Simulation summary

According to r²SCAN+rVV10, ordered NbMo0.5W0.5SSe3 (Pm) ((2,2) superlattice) has an average distance between W and its 6 nearest neighbours of 2.521 Å and an average distance between Mo and its 6 nearest neighbours of 2.521 Å.